{"compound": "SiO2(101) (α-cristobalite, 4.9 surface Cl/nm²)", "system": "reaction MoOCl4 → MoOCl4(Cl)* (in which the surface's Si-Cl bond parts, with what it took from the surface in brackets), 1.63 nm² surface unit cell", "method": "r2SCAN+rVV10", "O-Si distance at the transition state (a bond that the reaction forms) [Å]": 1.99, "Si-Cl distance at the transition state (a bond that the reaction breaks) [Å]": 2.21, "lower bound on the transition state's imaginary frequency [cm-1]": 59, "zero-point correction to the transition-state energy (relative to the separated reactants) [eV]": 0.01}